Calculated properties

DFT (PBEsol) gives MgHg6Te7 [Cm] a calculated HOMO-LUMO gap of 0.000 eV. DFT (PBEsol) gives the (0 0 1) surface of ScZnIn2 [Cmcm, orthorhombic] (7.4-Å-thick slab) (remark: doubtful) a near-Fermi-level density of states (DOS, window half-width ≈ 0.2 eV) of 0.679 states/eV per atom. WC predicts that rutile VO2 has a net spin moment of 0.33 μB/atom. MS-B86bl predicts that a neutral Nb-on-Te antisite (site 1 of 2) in NbW3Se6Te2 [P3m1] (36-atom cell) has a near-Fermi-level density of states (DOS, window half-width ≈ 0.4 eV) of 0.352 states/eV per atom.